First-principles data

Task: estimate the PBEsol result for HInO3Se in No. 2.
Answer: harmonic mean of the directional hole effective masses 1.033 m0

Task: estimate the r2SCAN result for lanthanum yttrium hafnium oxide (LaY<sub>3</sub>Hf<sub>4</sub>O<sub>14</sub>) in R-3m (biaxially strained by -0.5% in the (0001) plane) (remark: doubtful).
Answer: harmonic mean of the directional hole effective masses 0.780 m0

Q: What does r2SCAN give for Ca3Sc4O9 in R3 (remark: doubtful)?
A: The harmonic mean of the directional hole effective masses is 1.354 m0.

Task: estimate the PBEsol result for the K-Ga compound K<sub>2</sub>Ga<sub>3</sub> in I4/mmm (remark: doubtful: the gap is so narrow that the bands may be inverted).
Answer: harmonic mean of the directional hole effective masses 0.711 m0